First-principles data

PBEsol predicts that a nanosheet of PtSSe has an average two-dimensional elastic modulus E<sub>2D</sub> of 72.59 N/m.
PET-OMat-S (machine-learned potential) predicts that a nanosheet of GeBi<sub>2</sub>Te<sub>4</sub> has an average two-dimensional elastic modulus E<sub>2D</sub> of 63.28 N/m.
PET-MAD-S 1.6 (machine-learned potential) gives a nanosheet of SnSe (remark: doubtful: it relaxed to a cell whose proportions differ from the given one's by over 8%) an average two-dimensional elastic modulus E<sub>2D</sub> of 19.13 N/m.
PET-OMAD-S (machine-learned potential) gives a nanosheet of GeSc<sub>2</sub>Te<sub>4</sub> an average two-dimensional elastic modulus E<sub>2D</sub> of 74.96 N/m.
rVV10 predicts that a nanosheet of SnAs<sub>2</sub>Se<sub>2</sub>Te<sub>2</sub> has an average two-dimensional elastic modulus E<sub>2D</sub> of 83.58 N/m.
PBE predicts that a sheet of WTe2 has an average two-dimensional elastic modulus E<sub>2D</sub> of 85.73 N/m.
PBE predicts that a sheet of SnO2 has an average two-dimensional elastic modulus E<sub>2D</sub> of 108.0 N/m.
r2SCAN predicts that a nanosheet of ScSnSbTe<sub>4</sub> has an average two-dimensional elastic modulus E<sub>2D</sub> of 79.09 N/m.
PBE predicts that a nanosheet of ordered AlTe<sub>0.5</sub>Se<sub>0.5</sub> has an average two-dimensional elastic modulus E<sub>2D</sub> of 59.93 N/m.
PET-OMat-S (machine-learned potential) predicts that a nanosheet of FeCl<sub>2</sub> has an average two-dimensional elastic modulus E<sub>2D</sub> of 33.45 N/m.
PBE predicts that a sheet of HfSSe has an average two-dimensional elastic modulus E<sub>2D</sub> of 71.74 N/m.
PBE+D3 predicts that a nanosheet of Sb has an average two-dimensional elastic modulus E<sub>2D</sub> of 31.42 N/m.
rVV10 predicts that a nanosheet of SnSc<sub>2</sub>Se<sub>2</sub>Te<sub>2</sub> has an average two-dimensional elastic modulus E<sub>2D</sub> of 89.71 N/m.
PET-OMAD-S (machine-learned potential) gives a nanosheet of PbI<sub>2</sub> an average two-dimensional elastic modulus E<sub>2D</sub> of 10.30 N/m.
PBEsol predicts that a nanosheet of PbBi<sub>2</sub>Se<sub>4</sub> has an average two-dimensional elastic modulus E<sub>2D</sub> of 81.67 N/m.
SevenNet-l3i5 (machine-learned potential) predicts that a nanosheet of MoO<sub>2</sub> has an average two-dimensional elastic modulus E<sub>2D</sub> of 103.9 N/m.
PBEsol gives a nanosheet of Al<sub>3</sub>P<sub>2</sub>N an average two-dimensional elastic modulus E<sub>2D</sub> of 68.66 N/m.
PBEsol predicts that a nanosheet of ordered WS<sub>1.5</sub>Se<sub>0.5</sub> has an average two-dimensional elastic modulus E<sub>2D</sub> of 142.1 N/m.
optB88-vdW gives a sheet of WSSe an average two-dimensional elastic modulus E<sub>2D</sub> of 128.1 N/m.
r2SCAN predicts that a sheet of CdCl2 has an average two-dimensional elastic modulus E<sub>2D</sub> of 28.47 N/m.
PET-MAD-S 1.6 (machine-learned potential) predicts that a sheet of CdBr2 has an average two-dimensional elastic modulus E<sub>2D</sub> of 26.02 N/m.
r2SCAN predicts that a nanosheet of PbPS<sub>3</sub> has an average two-dimensional elastic modulus E<sub>2D</sub> of 14.97 N/m.
MACE-MPA-0 (machine-learned potential) predicts that a nanosheet of VSe<sub>2</sub> has an average two-dimensional elastic modulus E<sub>2D</sub> of 56.73 N/m.
MACE-MPA-0 (machine-learned potential) predicts that a nanosheet of Tl<sub>2</sub>S has an average two-dimensional elastic modulus E<sub>2D</sub> of 10.70 N/m.